Compound; Space group; Theory; Calculated bandgap [eV]
Ta5WCN5; P3m1, #156; hybrid DFT (HSE06); 0.00
Pb3CdTe4; C2/m; hybrid DFT (HSE06); 0.78